Computed values

* the reaction NH3* → NH2* + H* on Mo(110) precovered with 2.3 acac per nm², 1.75 nm² cell, acac: acetylacetonate: rev-vdW-DF2 (remark: the layer has a lower arrangement that the search missed) d(N–H) at the transition state for the bond being cleaved 1.32 Å, transition-state imaginary-mode wavenumber with immobile slab atoms, sign dropped 1216 cm^-1, net adsorbate charge at the transition state from Bader analysis -0.30 e, ΔE_ZPE‡ for the forward reaction -0.21 eV